Task: estimate the r2SCAN meta-GGA result for GaHfIr<sub>2</sub> (Fmmm).
Answer: bulk modulus 237 GPa